Computed values

beta-niobium subcarbide, (10-10) slab, 10.9 Å thin film by GGA-PBEsol → calculated band gap 0.00 eV [measured: bulk NbC0.5 (alloy, orthorhombic): band gap 0 eV (a metal, no gap)]